When Ce5Ga2Ge [I4/mcm] is calculated with r²SCAN, the average Bader charge of Ce is 0.92 e, the average Bader charge of Ga is -1.42 e and the average Bader charge of Ge is -1.74 e. When Ga3Ge4PdSr2 [P-4m2, no. 115] is calculated with r²SCAN, the Sr 4d partial density of states at the Fermi level per eV per Sr atom is 0.20, the Pd 4d partial density of states at the Fermi level per eV per Pd atom is 0.23, the Ga 4s partial density of states at the Fermi level per eV per Ga atom is 0.065, the Ga 4p partial density of states at the Fermi level per eV per Ga atom is 0.16, the Ge 4s partial density of states at the Fermi level per eV per Ge atom is 0.052 and the Ge 4p partial density of states at the Fermi level per eV per Ge atom is 0.31.